Hydrogen in an interstitial position complexed with a zirconium dopant on a gallium site in beta-gallium oxide (#12) (charge 0, at a 6-fold site of Ga, Cs symmetry, local vibrational mode: the 2nd highest of 3) was studied in r²SCAN, where its mode frequency (harmonic) equals 1304 cm-1, its ω_harm (80-site cell, 1 k-point) equals 1310 cm-1, its harmonic frequency with the defect's H replaced by D equals 965 cm-1 and its harmonic frequency ω with an O atom 2.25 Å away from the defect's H labeled as ¹⁸O instead of ¹⁶O equals 1300 cm-1.

Within harmonic transition-state theory on optB88-vdW//rev-vdW-DF2, the reaction RhCp(CO)2* → Rh(cyclo[CCHCHCHCH])(CO)2* + H* on Rh(211) precovered with 7.9 NH per nm² (1.78 nm² cell) (remark: the same calculation in rev-vdW-DF2 missed its lab check on clean surfaces' barriers; the barrier may be too low, as DFT didn't follow the whole path; DFT didn't follow the whole path; the saddle is mainly another motion than the bond's breaking; may be too fast, as any rise to the separated fragments isn't counted) is found to have a log₁₀ of the reaction probability per gas-surface collision at 300 °C, without blocking by the layer of 0.0.

Within r2SCAN+rVV10, a shorted capacitor of tetragonal (P4mm) PbZr0.5Ti0.5O3 (001) between Cr(001) electrodes (16 cation planes thick, ending in (Zr,Ti)O2 below and PbO above, ordered alloy, bcc Cr strained to fit the film, abrupt single-domain model, polarized toward the top interface, planes counted from the interface that the polarization points away from) (remark: not checked against measurements) is found to have a mean net Bader charge on the cations of cation layer 13 of 2.45 e, a mean net Bader charge on the cations of cation layer 14 of 1.39 e, a mean net Bader charge on the cations of cation layer 15 of 2.44 e and a mean net Bader charge on the cations of cation layer 16 of 0.60 e.

A surface Ru atom (bonded to 9 Ru, and to Si of the adsorbate; 1.2 Å below the adsorbate-free surface's top heavy atom) beside intact adsorbed SiF2 on O(2×2)/Ru(0001) surface with hcp-site O at 1/4 ML coverage (coverage 0.99 per nm²) was studied in r2SCAN+rVV10 (remark: a bond of the surface opens), where its length of the shortest ruthenium–ruthenium bond equals 2.56 Å, its longest Ru–Ru bond length equals 2.80 Å and its distance from surface Ru to the bonded Si atom of the adsorbate equals 2.39 Å.